First-principles data

Within HSE06, ordered HgTe0.5Se0.5 [Pmn21] is found to have a calculated E_g^dir of 1.74 eV.

Within r²SCAN, Ge6Pa4Re7 [Im-3m] is found to have a ΔH_f of -0.4 eV/atom.